Computed values

Formula; System; Theory; Remark; Net magnetic moment [μB/atom]
CrSe2; isolated sheet; PBE; not the ground state; 0.73